Simulation summary

Q³ α-cristobalite SiO2(101) surface (4.9 SiOH nm⁻²), band of the bend of OH bonded to Hf and Si (one mode per cell) at the reacting site before the step O-HfCl3* + H2O2 → O-HfCl2(OOH)* + HCl (earlier: HfCl4 binds at O-H and loses Cl as HCl), 1.6 nm² surface cell by GGA-PBEsol (remark: such values missed their lab check in r2SCAN+rVV10) => harmonic wavenumber 1152 cm-1